First-principles data

According to r2SCAN+rVV10, the band of the rock of BH2 bonded to two Ge (one mode per cell) at the reacting site after the step BH3(g) → BH2* + H* (at the two atoms of one dimer (bare Ge and bare Ge)) on clean (2 × 1) Si(001) surface (2.4 nm² cell) (remark: the product may have lower forms) has an assigned motion's contribution to the vibrational band of 79 %.